r²SCAN run on tetragonal Mg4AuGa3 (space group P4/mmm) finished: interband ε2 (3 eV) = 13, interband ε2 (5 eV) = 2.5
r²SCAN run on orthorhombic Pd5In (space group Cmmm) finished: interband ε2 (0.5 eV) = 76, interband ε2 (0.75 eV) = 52, interband ε2 (1 eV) = 44, interband ε2 (1.25 eV) = 35, interband ε2 (1.5 eV) = 26, interband ε2 (2 eV) = 17
r²SCAN run on La2YCo2B2N3 (space group I4/mmm) finished: interband ε2 (0.5 eV) = 6.7, interband ε2 (0.75 eV) = 6.8, interband ε2 (1 eV) = 8.8, interband ε2 (1.25 eV) = 11, interband ε2 (1.5 eV) = 13, interband ε2 (2 eV) = 12
r²SCAN run on Y-124 (Y-124) finished: interband ε2 (3 eV) = 2.0, interband ε2 (5 eV) = 1.9
r²SCAN run on rhombohedral Pd4In3Ga (space group R3) finished: interband ε2 (0.5 eV) = 69, interband ε2 (0.75 eV) = 30, interband ε2 (1 eV) = 21, interband ε2 (1.25 eV) = 23, interband ε2 (1.5 eV) = 28, interband ε2 (2 eV) = 23
r²SCAN run on hexagonal V2Ru3Ir3 (space group P-6m2) finished: interband ε2 (0.5 eV) = 119, interband ε2 (0.75 eV) = 59, interband ε2 (1 eV) = 45, interband ε2 (1.25 eV) = 47, interband ε2 (1.5 eV) = 47, interband ε2 (2 eV) = 47
r²SCAN run on orthorhombic Pd3Sn2P (space group Cmc21) finished: interband ε2 (0.5 eV) = 79, interband ε2 (0.75 eV) = 48, interband ε2 (1 eV) = 40, interband ε2 (1.25 eV) = 34, interband ε2 (1.5 eV) = 29, interband ε2 (2 eV) = 22
r²SCAN run on cubic HoPt3 (space group Pm-3m) finished: interband ε2 (0.5 eV) = 12, interband ε2 (0.75 eV) = 16, interband ε2 (1 eV) = 13, interband ε2 (1.25 eV) = 13, interband ε2 (1.5 eV) = 23, interband ε2 (2 eV) = 16
r²SCAN run on tetragonal TbGa6 (space group P4/nbm) finished: interband ε2 (3 eV) = 29, interband ε2 (5 eV) = 6.3
r²SCAN run on hexagonal Ba4CaAl5Sn (space group P-6m2) finished: interband ε2 (0.5 eV) = 13, interband ε2 (0.75 eV) = 13, interband ε2 (1 eV) = 34, interband ε2 (1.25 eV) = 26, interband ε2 (1.5 eV) = 27, interband ε2 (2 eV) = 20
r²SCAN run on tetragonal ScTiAl6 (space group P4/mmm) finished: interband ε2 (0.5 eV) = 57, interband ε2 (0.75 eV) = 34, interband ε2 (1 eV) = 19, interband ε2 (1.25 eV) = 14, interband ε2 (1.5 eV) = 15, interband ε2 (2 eV) = 25
r2SCAN+rVV10 run on trigonal CdBiSb (space group P3m1) finished: interband ε2 (0.5 eV) = 109, interband ε2 (0.75 eV) = 120, interband ε2 (1 eV) = 85, interband ε2 (1.25 eV) = 49, interband ε2 (1.5 eV) = 36, interband ε2 (2 eV) = 24
r²SCAN run on rhombohedral Rh2ZnSn4 (space group R-3m) finished: interband ε2 (0.5 eV) = 73, interband ε2 (0.75 eV) = 49, interband ε2 (1 eV) = 34, interband ε2 (1.25 eV) = 25, interband ε2 (1.5 eV) = 14, interband ε2 (2 eV) = 13
r²SCAN run on cubic TiCrRhZn (space group F-43m) finished: interband ε2 (0.5 eV) = 31, interband ε2 (0.75 eV) = 23, interband ε2 (1 eV) = 19, interband ε2 (1.25 eV) = 32, interband ε2 (1.5 eV) = 40, interband ε2 (2 eV) = 26
r²SCAN run on orthorhombic Mg2Pt2Sn (space group Immm) finished: interband ε2 (0.5 eV) = 31, interband ε2 (0.75 eV) = 23, interband ε2 (1 eV) = 9.7, interband ε2 (1.25 eV) = 6.4, interband ε2 (1.5 eV) = 9.8, interband ε2 (2 eV) = 7.4
r²SCAN run on Sc6N5 (space group C2/m) finished: interband ε2 (0.5 eV) = 11, interband ε2 (0.75 eV) = 9.3, interband ε2 (1 eV) = 10, interband ε2 (1.25 eV) = 7.7, interband ε2 (1.5 eV) = 5.8, interband ε2 (2 eV) = 4.4